When tetragonal lithium iridium oxide Li4IrO4 (I4/m) is calculated with DFT-PBEsol (remark: not the ground state), the mean atomic volume is 10.3 Å^3/atom. We ran HISS on a sheet of WMo2S5Te (remark: doubtful) and found that its ionization potential (IP) is 5.75 eV. When a Zn-on-Fe substitution in cubic Co2FeAl intermetallic (Fm-3m) (1 in 8) is calculated with DFT-PBEsol, the DOS within ~0.4 eV of EF is 0.454 states/eV per atom, the spin polarization ratio near the Fermi energy is 5.73 %, the cell spin magnetic moment is 33.94 Bohr magnetons and the maximum spin magnetic moment on a single atom is 2.742 Bohr magnetons. When neutral Rh on the Pd site in tetragonal Fe4RhPd4 intermetallic (I4/mmm) (27-atom cell) is calculated with DFT-PBEsol, the DOS within ~0.4 eV of EF is 1.046 states/eV per atom, the spin polarization ratio near the Fermi energy is -36.99 %, the cell spin magnetic moment is 40.39 Bohr magnetons and the maximum spin magnetic moment on a single atom is 2.986 Bohr magnetons.